Calculated properties

Ca2AgZn5 (space group Cmcm) by r2SCAN => n(Ag 4d) per atom summed over filled states 9.9, barycentre of the filled part of the Ag 4d band referenced to the Fermi energy -5.08 eV, n(Zn 3d) per atom summed over filled states 10, barycentre of the filled part of the Zn 3d band referenced to the Fermi energy -7.46 eV